{"formula": "LaI2Cl", "sg": "I4/m", "case": "(100) surface", "xc": "r²SCAN+rVV10", "specific surface energy [J m-2]": 0.17}
{"formula": "Ir₂ZrAl intermetallic", "sg": "No. 123", "xc": "DFT-r2SCAN", "E_compound − E_competing phases [meV atom⁻¹]": 64, "density of states at the Fermi level [per eV per atom]": 0.28}
{"formula": "RuPt₈ intermetallic", "sg": "No. 129", "xc": "DFT-r2SCAN", "atomic volume [Å3/atom]": 15.1}
{"formula": "BiCmV₆O₁₈", "sg": "No. 1", "xc": "DFT-r2SCAN", "heat of formation [eV atom⁻¹]": -2.51}